{"formula": "C2O6SrZn", "sg": "R-3, rhombohedral", "case": "+1.5% biaxial strain in the (10-10) plane", "xc": "r2SCAN+D3(BJ)", "energy relative to the unstrained cell [meV/atom]": 2.019, "mean in-plane stress, positive in tension [GPa]": 1.869}
{"formula": "MgSe4SiTl2", "sg": "I-42m, tetragonal", "xc": "PBEsol", "lowest optical phonon at the zone centre (negative if imaginary) [cm⁻¹]": 23.10}
{"formula": "C2Hf2Zr", "sg": "Immm, orthorhombic", "xc": "HISS", "volume [Å³ per atom]": 15.1}
{"formula": "As2Sb2Se5Te", "sg": "Cm, monoclinic", "xc": "r2SCAN+D3(BJ)", "electron effective mass [electron masses]": 0.16}
{"formula": "MoN8Sc4W", "sg": "F222, orthorhombic", "xc": "HSE06", "volume [Å³ per atom]": 12.8}
{"formula": "O3SiZn", "sg": "Amm2, orthorhombic", "case": "on the lattice of ZnGeO3", "xc": "HSE06", "calculated smallest direct gap [eV]": 4.518}
{"formula": "Au5Ti", "sg": "Cmmm, orthorhombic", "case": "at 20 GPa", "xc": "PBEsol", "density of states within about 0.2 eV of the Fermi level [states/eV per atom]": 0.711, "spin polarisation near the Fermi level [%]": 23.07, "largest spin moment on one atom [μB]": 0.406}
{"formula": "AlBaGaSe4", "sg": "Ama2, orthorhombic", "case": "+3% uniaxial strain along [001], other dimensions held", "xc": "r²SCAN", "mean distance to the nearest neighbour [Å]": 2.558, "shortest distance from Ga to its first shell of neighbours [Å]": 2.421, "longest distance from Ga to its first shell of neighbours [Å]": 2.458}